Simulation summary

At the CCSD(T)//ωB97X-D3(BJ) level, the ligand redistribution SiCl(CH3)3(g) + BH3(g) → SiHCl(CH3)2(g) + BH2CH3(g) (remark: not checked against measurements) shows an activation enthalpy at 298 K (from separated reactants, singlet path) of 59.2 kJ/mol. According to r2SCAN-D4//ωB97X-D3(BJ), gaseous IrO4 (name: iridium tetroxide) (remark: not checked against measurements; the double hybrid and the other functionals disagree) has a vertical ionization energy of 9.93 eV. According to transition-state theory on HSE06//r2SCAN+rVV10 with r2SCAN+rVV10's prefactor, Al/Si(100)-p(2×2) (single adatom, clean surface with buckled dimers) (remark: the same calculation in r2SCAN+rVV10 missed its lab check on barriers; may depend on the cell and k-mesh) has a rate per path of hopping in the easiest direction (25 °C) of 2.2e+09 s⁻¹, a rate per path of hopping in the easiest direction (100 °C) of 9.7e+09 s⁻¹, a rate per path of hopping in the easiest direction (250 °C) of 5.1e+10 s⁻¹ and a rate per path of hopping in the easiest direction (400 °C) of 1.3e+11 s⁻¹. According to transition-state theory on rev-vdW-DF2//r2SCAN+rVV10, the reaction [C4H9S]* + Ru(tmm)(CO)3 → [C4H9S]Ru(tmm)(CO)2* + CO (Ru(tmm)(CO)3 = tricarbonyl(trimethylenemethane)ruthenium) at a full inhibitor layer of butanethiol (bound by BuSH → C4H9S* + ½ H2; 5.9 per nm²) on bare Mo(110) surface (1.54 nm² cell, gas at 10 Pa) (remark: not checked against measurements; from a constrained structure, not a true saddle; other bonds change too; with estimated vibrations) has a log10 of the rate constant of the reaction from the adsorbed state in s⁻¹ (250 °C) of -23.1. At the harmonic transition-state theory on rev-vdW-DF2 level, *SiI3N(C(CH3)(NCH3))(CH3) dissociation to *Me-amd + *SiI3 on the Si termination of IrSi(011) (unit cell with b < a < c) (Me-amd: N,N'-dimethylacetamidinate) (remark: this method missed its lab check on barriers; a lower, chelated state may have been missed; the path may rise further; a lower path, on which other bonds change too, may exist; only an estimate, as no saddle converged; further bonds break past the saddle) shows a log10 of the forward rate constant in s⁻¹ (200 °C) of 6.8, a log10 of the forward rate constant in s⁻¹ (300 °C) of 7.8 and a log10 of the forward rate constant in s⁻¹ (400 °C) of 8.6. According to DFT-r2SCAN, wurtzite AlN with Mg on 8.33% of the cation sites and Ti on 8.33% of the cation sites ((0001) film at 0% biaxial strain, one quasi-random Al40Mg4Ti4N48 cell) (remark: the same calculation in r2SCAN+rVV10 missed its lab check) has an optical permittivity perpendicular to c of 4.56 and an optical permittivity along c of 4.88. At the ωB97M-V//ωB97X-D3(BJ) level, gaseous InHI2 (name: hydridodiiodoindium) (remark: not checked against measurements) shows a vertical ionization energy of 9.46 eV, an adiabatic ionization energy of 9.09 eV and an adiabatic electron affinity of 1.85 eV. At the scalar-relativistic r2SCAN level, an isolated pair of neutral B and F atoms (lowest electronic state found) shows an energy of the next electron configuration found above the lowest (0.05 Å apart) of 0.45 eV, an energy of the next electron configuration found above the lowest (0.07 Å apart) of 0.45 eV, an energy of the next electron configuration found above the lowest (0.125 Å apart) of 0.75 eV, an energy of the next electron configuration found above the lowest (0.15 Å apart) of 0.46 eV, an energy of the next electron configuration found above the lowest (0.2 Å apart) of 0.05 eV and an energy of the next electron configuration found above the lowest (0.25 Å apart) of 0.19 eV. According to DFT-PBEsol, anti-site disordering in trigonal Al3Ni2 (#164) (long-range order parameter 0.90, where 1 is ordered and 0 random) has a typical distance from Ni to the nearest Ni of 2.68 Å, a typical distance from Ni to the nearest Al of 2.40 Å and a typical distance from Al to the nearest Al of 2.68 Å. At the HSE06 on r2SCAN geometries level, an O atom (bonded to 1 In and 2 Ga; 3.50 Å from the defect) at interstitial H (charge -1; as a hydroxyl; nearest metals In at 2.5 Å, In at 2.6 Å, In at 2.6 Å, Ga at 2.9 Å and In at 3.0 Å) in amorphous 1:2:1 indium-gallium-zinc oxide (remark: such values missed their lab check; a learned potential made the glass; it may ionize in a larger cell; metals trap two of the electrons, and in HSE06 such forms are almost never as stable as charge +1; includes a lasting rearrangement of the glass) shows a quadrupole coupling C_Q of ¹⁷O of 6.09 MHz. At the DFT-r2SCAN level, the Cl_Li defect in cubic AlLi (#227) shows a relaxation volume (256-site supercell) of 17.8 Å³, a distance from the defect atom to the nearest Li atom of 2.41 Å and a Bader charge of the Cl defect atom of -1.09 e. At the DFT-r2SCAN level, P-doped 4H-SiC (P6₃mc, 3.0×10²¹ cm⁻³, 6.25% of Si sites substituted) (periodic array of neutral dopants, site beside 4 C (quasi-cubic), at the undoped r2SCAN lattice, site symmetry 3m, no spin-orbit coupling) (remark: the same calculation in HSE06 missed its lab check; another form is close in energy, and other methods may prefer it) shows an optical effective mass of the electrons of 0.520 m_e and a unscreened plasma energy of 2.83 eV.